We ran r2SCAN+U on La2CoRuO6 (P21/c) and found that its rate of change of the band gap with pressure is -11.1 meV/GPa, its calculated hydrostatic deformation potential of the gap (dE_g/dlnV) is 1.83 eV, its calculated volume deformation potential of the minimum direct band gap is 1.85 eV, its d ln μ/d ln V of the magnetic moment μ is 0.14 and its modulus of hydrostatic compression is 165 GPa. When trigonal NiMnSe2 (P-3m1) is calculated with r²SCAN, the rate of change of the band gap with pressure is -26.2 meV/GPa, the calculated hydrostatic deformation potential of the gap (dE_g/dlnV) is 2.13 eV, the calculated volume deformation potential of the minimum direct band gap is 1.90 eV, the d ln μ/d ln V of the magnetic moment μ is 0.43 and the modulus of hydrostatic compression is 81.3 GPa. When tetragonal Cu2HgO4 (I41/amd) is calculated with r²SCAN, the rate of change of the band gap with pressure is -24.9 meV/GPa, the calculated hydrostatic deformation potential of the gap (dE_g/dlnV) is 1.49 eV, the calculated volume deformation potential of the minimum direct band gap is 0.98 eV and the modulus of hydrostatic compression is 59.7 GPa. We ran r2SCAN+rVV10 on monoclinic Sr2GaGeP (P21/m) and found that its rate of change of the band gap with pressure is -39.7 meV/GPa, its calculated hydrostatic deformation potential of the gap (dE_g/dlnV) is 1.56 eV, its calculated volume deformation potential of the minimum direct band gap is 1.53 eV and its modulus of hydrostatic compression is 39.3 GPa.